Simulation summary

With r2SCAN+D3(BJ), we obtain for Cd2SO4 [P2/c] a formation energy of -1.34 eV/atom. Calculations on CoPt6Ni [P4/mmm] with r²SCAN yield a formation energy of -0.12 eV/atom. Calculations on tin hafnium lead oxide (Sn2HfPbO6) [P4mm] with HSE (remark: doubtful: it includes the strain energy of another functional's geometry) yield a formation energy of -1.98 eV/atom. With GGA-PBEsol, we obtain for intermetallic PtMn8 [I4/mmm] (remark: doubtful: the reference from which the result counts may be unsound) a formation energy of -0.03 eV/atom. With PET-MAD-S 1.6 (machine-learned potential), we obtain for La6Bi3PSe2 [C2/m] a formation energy of -1.71 eV/atom. With SevenNet-0 (machine-learned potential), we obtain for intermetallic Mo4Ru3Co [I4/mmm] a formation energy of -0.04 eV/atom. With r²SCAN, we obtain for Cd2Mn2SeTe3 [P3m1] a formation energy of -0.62 eV/atom. With LDA, we obtain for hafnium zirconium vanadium telluride (HfZr2VTe8) [P2/m] (remark: doubtful: it includes the strain energy of another functional's geometry) a formation energy of -0.70 eV/atom. Calculations on NbSI2 [C2] with LDA yield a formation energy of -0.92 eV/atom. Calculations on ZnVO3 [C2/c] (spins ferromagnetic) with GGA-PBEsol yield a formation energy of -2.04 eV/atom. Calculations on MgZn4Se2Te3 [R3m] with SCAN (remark: doubtful: it includes the strain energy of another functional's geometry) yield a formation energy of -0.65 eV/atom. Calculations on C2HgN2O2 [C2/m] with LDA (remark: doubtful: it includes the strain energy of another functional's geometry) yield a formation energy of -0.38 eV/atom. Calculations on potassium scandium thallium chloride (K2ScTlCl6) [R3] with BLYP (remark: doubtful: it includes the strain energy of another functional's geometry) yield a formation energy of -2.18 eV/atom. With vdW-DF, we obtain for Ti2CuAl [P21/m] (remark: doubtful: it includes the strain energy of another functional's geometry) a formation energy of -0.18 eV/atom. With LDA, we obtain for LaAgSeSO8 [P3m1] (remark: doubtful: it includes the strain energy of another functional's geometry) a formation energy of -1.77 eV/atom. With HSE, we obtain for thallium copper hafnium selenide (Tl2Cu2HfSe4) [C2/m] (remark: doubtful: it includes the strain energy of another functional's geometry) a formation energy of -0.79 eV/atom.